Computed values

r2SCAN ΔSCF on r2SCAN+rVV10 geometries run on monoclinic HfO2(001) after amination, with bridge-bonded NH2 at 3.8 nm⁻² and bridge-bonded OH at 3.8 nm⁻², surface Hf atom (bonded to 6 O; 1.7 Å below the adsorbate-free surface's top heavy atom) beside reacted O3 (split into HO2 (with H from the slab, on Hf) and H2NO (with NH2 from the slab, with no bond to the surface)), at a coverage of 0.95/nm² (remark: its lab check passed, but had no case like this; the surface is metastable, as it has a lower form; its calibration, in a metal, may not carry over; other products may be lower; less sure for a transition metal in a compound) finished: Hf 4f7/2 binding energy (referenced to the vacuum level of the adsorbate-free surface, calibrated to one measured line) = 20.84 eV
r2SCAN ΔSCF on r2SCAN+rVV10 geometries run on monoclinic ZrO2(-111) hydroxylated to 4.5 bridged OH groups/nm², Hf atom (bonded to O and 11 C, and to O of the surface) of intact adsorbed Hf(MeCp)2Me(OMe), at a coverage of 0.75/nm² (remark: its lab check passed, but had no case like this; its calibration, in a metal, may not carry over; less sure for a transition metal in a compound) finished: Hf 4f7/2 binding energy (referenced to the vacuum level of the adsorbate-free surface, calibrated to one measured line) = 20.81 eV